Simulation summary

When B2PSb (P-4m2) is calculated with GGA-PBE, the energy relative to the composition-weighted average of BP and BSb in their F-43m forms is 140.6 meV per atom.